First-principles data

Crystal, Symmetry, Case, Theory, Result
ZrNbMo2N4, Pmm2, -, WC, electronic DOS in a window of about ±0.2 eV centered on the Fermi energy 0.296 states/eV per atom
TiTa2Nb3, P4/mmm, -3% uniaxial strain along [110], HSE06, electronic DOS in a window of about ±0.2 eV centered on the Fermi energy 1.364 states/eV per atom; E_strain 5.086 meV per atom; axial stress under uniaxial loading (tensile positive) -2.843 GPa
IrPtSi2, Pmn21, -, PBEsol, electronic DOS in a window of about ±0.2 eV centered on the Fermi energy 0.132 states/eV per atom; arithmetic mean of the Voigt and Reuss shear moduli 105.3 GPa; Young's modulus (Voigt–Reuss–Hill average) 272.9 GPa; Poisson's ratio ν_H in the Hill approximation 0.295; polycrystalline longitudinal elastic wave velocity v_l 5.337 km/s; transverse wave speed c_T in a polycrystalline solid 2.875 km/s
Ti2TaAl3, Pmmm, -, LDA, electronic DOS in a window of about ±0.2 eV centered on the Fermi energy 0.645 states/eV per atom
CaPdSn, P4/nmm, on the lattice of CaNiSn, r²SCAN, electronic DOS in a window of about ±0.2 eV centered on the Fermi energy 0.579 states/eV per atom
AgAs3O6, P2/m, -, MS-B86bl, electronic DOS in a window of about ±0.2 eV centered on the Fermi energy 0.254 states/eV per atom
MgTlO6Br, P312, on the lattice of MgTlO6I, WC, electronic DOS in a window of about ±0.2 eV centered on the Fermi energy 0.517 states/eV per atom
CrC, Fm-3m, -, PBEsol, electronic DOS in a window of about ±0.2 eV centered on the Fermi energy 1.090 states/eV per atom; average electron speed at the Fermi level 2.849 10⁵ m/s; DOS spin polarization near E_F 35.32 %; maximum atom-resolved spin moment 0.593 μB